Calculated properties

- V_O–H complex near the interface of Al2O3 with As-terminated In0.5Ga0.5As(001), 2.8 Å into the amorphous Al2O3 from interface 1, the upper As-terminated (001) face of In0.5Ga0.5As against Al2O3: TASK (remark: one site in one model; shallow levels aren't counted; includes a wider rearrangement of the stack) equilibrium charge state with EF = E_VBM of In0.5Ga0.5As 1 e, thermodynamically stable charge state at EF = E_CBM in In0.5Ga0.5As -1 e